Ca4Zr3V8TcO32 in Fmm2 / DFT (r2SCAN) / calculated E_gap 1.70 eV
AgCd₂InS₄ in Cm, #8 / DD-r²SCANH with spin-orbit coupling / calculated E_gap 1.59 eV
Ca₇MgO₁₆ in P1, #1 / DFT (PBEsol) / calculated E_gap 3.04 eV
HgC₂NH₈Br₃ in P2₁/m, #11 / hybrid DFT (HSE06) / calculated E_gap 3.83 eV
Fe₁₅Ti₁₆Zr in Fm-3m, #225 / DFT (r2SCAN) / calculated E_gap 0.00 eV
C₅Ta₂Zr₄ in C2/m, #12 / DFT (r2SCAN) / calculated E_gap 0.00 eV
Ag2SiS3 in P21/c / hybrid DFT (HSE06) / calculated E_gap 2.54 eV
O₄PbZr in P2/c, #13 / hybrid DFT (HSE06) / calculated E_gap 3.34 eV
Ba₄Nb₂O₉ in P321, #150 / hybrid DFT (HSE06) / calculated E_gap 5.28 eV
Ba₂CuIO₂ in P2₁/m, #11 / hybrid DFT (HSE06) / calculated E_gap 3.89 eV
Ti3GeN in Cmcm / DFT (r2SCAN) / calculated E_gap 0.00 eV
kesterite-type CuLi₂PS₄ / hybrid DFT (HSE06) / calculated E_gap 3.34 eV
Pb₄S₄SnTe in R3m, #160 / hybrid DFT (HSE06) / calculated E_gap 0.63 eV
Bi₂O₅Sr₂ in P2₁/m, #11 / hybrid DFT (HSE06) / calculated E_gap 3.27 eV
CuGaPd₃ in Cmcm, #63 / r²SCAN+rVV10 / calculated E_gap 0.00 eV
Nb₂O₇Pb₂ in Cmc2₁, #36 / hybrid DFT (HSE06) / calculated E_gap 3.82 eV